DFT results

formula & theory & remark & result \\
\hline
gas-phase reaction GaCl2(OH) → GaCl(OH) + Cl & PBE0-D3(BJ) & not checked against measurements & BDE at 298 K 402.6 kJ/mol; reaction entropy at 298 K and 1 bar 134 J/(mol K) \\
gas-phase reaction AsI → As + I & r²SCAN-D4//PBE0-D3(BJ) & - & BDE at 298 K 214.9 kJ/mol \\
the gas-phase reaction Si(OMe)3(OtBu) → Si(OMe)3 + OtBu & PBE0-D3(BJ) & not checked against measurements & BDE at 298 K 497.9 kJ/mol; reaction entropy at 298 K and 1 bar 199 J/(mol K) \\
gas-phase reaction TiF(NMe2)3 → TiF(NMe2)2 + NMe2 & PBE0-D3(BJ) & not checked against measurements & BDE at 298 K 309.8 kJ/mol; reaction entropy at 298 K and 1 bar 200 J/(mol K) \\
gas-phase reaction AlMe2Cl(C2H4) → AlMe2Cl + C2H4 & CCSD(T)//PBE0-D3(BJ) & a ligand is only loosely held & BDE at 298 K 34.0 kJ/mol \\
gas-phase reaction ReI5 → ReI4 + I & ωB97M(2)//PBE0-D3(BJ) & a ground state's spin is unsure & BDE at 298 K 146.6 kJ/mol \\
the gas-phase reaction TaCpCl4 → TaCl4 + Cp & ωB97M-V//PBE0-D3(BJ) & not checked against measurements & BDE at 298 K 274.1 kJ/mol; G(products) − G(reactants) at 298 K and 1 bar 205 kJ/mol; G(products) − G(reactants) at 500 K and 1 bar 159 kJ/mol; G(products) − G(reactants) at 700 K and 1 bar 114 kJ/mol \\
gas-phase reaction WOCl4(OMe2) → WOCl4 + Me2O & ωB97M(2)//PBE0-D3(BJ) & this method missed its lab check & BDE at 298 K 75.0 kJ/mol \\
gas-phase reaction AlMe2(CH2SiMe3) → AlMe2 + CH2SiMe3 & PBE0-D3(BJ) & not checked against measurements & BDE at 298 K 340.0 kJ/mol; reaction entropy at 298 K and 1 bar 188 J/(mol K) \\
gas-phase reaction BMe3(CO) → BMe3 + CO & PBE0-D3(BJ) & this method missed its lab check & BDE at 298 K 32.7 kJ/mol; reaction entropy at 298 K and 1 bar 165 J/(mol K) \\
gas-phase reaction ReI(CO)5 → Re(CO)5 + I & CCSD(T)//PBE0-D3(BJ) & - & BDE at 298 K 271.0 kJ/mol \\
gas-phase reaction YCp2(NCO) → YCp2 + NCO & ωB97M-V//PBE0-D3(BJ) & not checked against measurements & BDE at 298 K 536.0 kJ/mol; G(products) − G(reactants) at 298 K and 1 bar 490 kJ/mol; G(products) − G(reactants) at 500 K and 1 bar 456 kJ/mol; G(products) − G(reactants) at 700 K and 1 bar 423 kJ/mol \\
gas-phase reaction SiPhCl3 → SiCl3 + Ph & r²SCAN-D4//PBE0-D3(BJ) & not checked against measurements & BDE at 298 K 390.4 kJ/mol \\
gas-phase reaction TeMe(NHtBu) → TeMe + NHtBu & ωB97M(2)//PBE0-D3(BJ) & not checked against measurements; spin-orbit coupling is treated only roughly & BDE at 298 K 208.6 kJ/mol \\
the gas-phase reaction SiH2(AsH3) → SiH2 + AsH3 & ωB97M(2)//PBE0-D3(BJ) & not checked against measurements; a species has a lower, rearranged form & BDE at 298 K 77.4 kJ/mol \\
gas-phase reaction VBr3 → VBr2 + Br & CCSD(T)//PBE0-D3(BJ) & the program warned about an electronic state & BDE at 298 K 272.0 kJ/mol \\